Task: estimate the PET-OMat-S (machine-learned potential) result for the Sr-Ag-Y compound SrAg2Y in Fm-3m.
Answer: longitudinal speed of sound in a polycrystal 3.245 km/s, transverse speed of sound in a polycrystal 1.588 km/s and elastic Debye temperature 177.4 K

Task: estimate the DFT-HSE06 result for barium zirconium palladium oxide (Ba2ZrPdO6) in Fm-3m.
Answer: longitudinal speed of sound in a polycrystal 6.634 km/s, transverse speed of sound in a polycrystal 3.838 km/s and elastic Debye temperature 532.1 K